Computed values

Cu (Fm-3m, #225), Cl randomly substituted for Cu, 2.9 defects per 100 lattice sites by GGA-PBEsol => typical dNN(Cl–Cl) 3.50 Å, typical separation of Cl from its nearest Cu neighbour 2.39 Å, typical dNN(Cu–Cu) 2.49 Å